When Ba2IrZnN in No. 123 is calculated with GGA-PBEsol (remark: doubtful: two programs disagree under PBEsol), the enthalpy of formation is -0.4 eV per atom. We ran SG4 on Ag2V3S6Te in No. 189 (remark: doubtful: it includes the strain energy of another functional's geometry) and found that its enthalpy of formation is -0.8 eV per atom. We ran r²SCAN on BaGaSbF in No. 129 and found that its enthalpy of formation is -1.9 eV per atom. When Ta3NbW4 in No. 107 is calculated with r²SCAN, the enthalpy of formation is -0.1 eV per atom. We ran r²SCAN on HNiOCl in No. 186 and found that its enthalpy of formation is -1.1 eV per atom. We ran vdW-DF3-opt1 on PtCuAl in No. 216 (remark: doubtful: it includes the strain energy of another functional's geometry) and found that its enthalpy of formation is -0.4 eV per atom. We ran r2SCAN+SOC on Ti6Ir7Al16 in No. 225 and found that its enthalpy of formation is -0.8 eV per atom. When Co4Ni in C2/m is calculated with GGA-PBEsol, the enthalpy of formation is 0.0 eV per atom. When Ga2Se5 in C2/m is calculated with PET-MAD-S 1.6+D3(BJ) (machine-learned potential), the enthalpy of formation is -0.5 eV per atom. We ran r²SCAN on Ba3Sr3Mg2 in Immm and found that its enthalpy of formation is 0.0 eV per atom. When BaRuRhP2 in I-4m2 is calculated with PET-MAD-S 1.6 (machine-learned potential), the enthalpy of formation is -1.1 eV per atom. When Co5Ni3B4 in No. 38 is calculated with GGA-PBEsol, the enthalpy of formation is -0.3 eV per atom. When antimony trisulfide in No. 11 is calculated with rVV10, the enthalpy of formation is -0.3 eV per atom. Experiment gives Sb2S3 (amorphous) a formation enthalpy of -35.2 kcal/mol, or -0.305 eV/atom (298 K, orange form). We ran PET-OMAD-S (machine-learned potential) on PtCu5 in No. 10 and found that its enthalpy of formation is -0.1 eV per atom. When CaY2O2 in I4/mmm is calculated with DFT-LDA (remark: doubtful: it includes the strain energy of another functional's geometry), the enthalpy of formation is -2.5 eV per atom. We ran SCAN on PbGeO4 in Pnc2 (remark: doubtful: it includes the strain energy of another functional's geometry) and found that its enthalpy of formation is -1.3 eV per atom. We ran DFT-LDA on V3GaO8 in No. 8 (remark: doubtful: it includes the strain energy of another functional's geometry) and found that its enthalpy of formation is -2.6 eV per atom. We ran r2SCAN+D3(BJ)-ATM on CaNbO3 in R3c and found that its enthalpy of formation is -3.1 eV per atom. When Hg2InSe in No. 12 is calculated with r²SCAN (remark: doubtful: it includes the strain energy of another functional's geometry), the enthalpy of formation is -0.3 eV per atom. We ran HSE on AuTlS2 in No. 127 and found that its enthalpy of formation is -0.2 eV per atom. When Sc8Fe2In3Ga3 in No. 139 is calculated with r2SCAN+rVV10, the enthalpy of formation is -0.4 eV per atom. When an atomically thin sheet of NbSe5 in No. 63 (1 layer) is calculated with HSE06+D3(BJ) (remark: doubtful: it includes the strain energy of another functional's geometry), the enthalpy of formation is -0.3 eV per atom. When HfTa2C2 in No. 71 is calculated with WC (remark: doubtful: it includes the strain energy of another functional's geometry), the enthalpy of formation is -0.8 eV per atom. We ran PET-OMat-S (machine-learned potential) on Sc5Ru4Rh in No. 123 and found that its enthalpy of formation is -0.6 eV per atom.